First-principles data

According to HSE06@PBE, monoclinic ordered CdS0.25Se0.25Te0.5 [Pm] has a calculated direct band gap of 0.770 eV. According to DFT-HSE06, trigonal PbGe2C3 [P3m1] (in the unit cell of PbSi2C3) (remark: doubtful: the pseudopotential, basis or grid may have caused an error) has a calculated direct band gap of 2.987 eV. At the GW (G0W0 from PBE) level, hexagonal ordered Hg0.5Mg0.5S [P63mc] shows a calculated direct band gap of 1.429 eV. At the GW (G0W0 from PBE) level, rhombohedral Sb2Se2Te [R-3m] (+2% equibiaxial strain in (0001)) shows a calculated direct band gap of 0.269 eV. At the HSE06+D3(BJ)-ATM level, monoclinic Zr2N2O [C2/m] shows a calculated direct band gap of 3.152 eV. According to PBEsol+U, monoclinic Ag2H2OS [Pm] (remark: doubtful: the gap is so narrow that the bands may be crossed or inverted) has a calculated direct band gap of 0.021 eV. According to PBE0@PBE, Bi2OSeCl2 [P-4m2] has a calculated direct band gap of 2.859 eV. At the GW (G0W0 from PBE) level, orthorhombic perovskite barium metatitanate shows a calculated direct band gap of 4.392 eV. Experiment gives BaTiO3 (P4mm) a smallest direct gap of 3.05 eV (298 K, optical absorption). According to revPBE+D3(BJ), orthorhombic CdZnGeO4 [Imma] (+1.5% equibiaxial strain in (010)) has a calculated direct band gap of 1.088 eV. According to DFT-PBEsol, tetragonal ordered AlAs0.5Sb0.5 [P-4m2] has a calculated direct band gap of 0.619 eV. At the TPSS level, tetragonal ordered In0.5Al0.5As0.5Sb0.5 [P-4m2] (remark: doubtful: the gap is so narrow that the bands may be crossed or inverted) shows a calculated direct band gap of 0.138 eV. At the PBE0@PBE level, calcite-type GaBO3 [R-3c] (+3% biaxial strain in the (0001) plane) shows a calculated direct band gap of 5.694 eV.